First-principles data

NbW2Mo8(100) slab (C2/m), film 11.2 angstroms in thickness
functional: r2SCAN
average nearest-neighbor distance: 2.584 Å
film thickness measured between the outermost atomic centers: 10.31 Å
shortest interatomic distance d_min: 2.416 Å

Co4PtAl5 (P4/mmm), (110) surface, 7.9 Å film
functional: PBEsol
average nearest-neighbor distance: 2.441 Å
film thickness measured between the outermost atomic centers: 6.333 Å
shortest interatomic distance d_min: 2.370 Å

AgAuAl2O4 (P-6m2), (11-20) surface, 7.2 Å film
functional: r2SCAN
average nearest-neighbor distance: 1.890 Å
film thickness measured between the outermost atomic centers: 6.011 Å
shortest interatomic distance d_min: 1.764 Å

Tl2HgBr4(001) slab (C2/m), film 7.4 angstroms in thickness
functional: HSE06
average nearest-neighbor distance: 2.818 Å
film thickness measured between the outermost atomic centers: 4.647 Å
shortest interatomic distance d_min: 2.482 Å

Cd3HgS2Se2 (R3m), (11-20) surface, 6.3 Å film
functional: HSE06
average nearest-neighbor distance: 2.533 Å
film thickness measured between the outermost atomic centers: 4.689 Å
shortest interatomic distance d_min: 2.456 Å

Ta4W5(10-10) slab (P-3m1), film 7.8 angstroms in thickness
functional: r2SCAN
average nearest-neighbor distance: 2.635 Å
film thickness measured between the outermost atomic centers: 6.323 Å
shortest interatomic distance d_min: 2.504 Å

Mo3S2Se4 (Cm), 2D sheet, 1L
functional: r²SCAN+D3(BJ)
average nearest-neighbor distance: 2.457 Å
thickness d from the bottommost to the topmost atom: 3.386 Å
unit-cell parameter a: 3.259 Å
cell length b: 16.92 Å

KGdTe2(10-10) slab (R-3m), film 7.7 angstroms in thickness
functional: PBEsol
average nearest-neighbor distance: 3.053 Å
film thickness measured between the outermost atomic centers: 8.873 Å
shortest interatomic distance d_min: 2.797 Å